Crystal & Symmetry & System & Functional & avg. NN distance r$_{NN}$ [Å] & Mean bond length between the Sr site and its 12 nearest neighbours [Å] \\
\hline
SrPbF6 & R-3 & on the lattice of BaPbF6 & DFT (r2SCAN) & 2.170 & 2.827 \\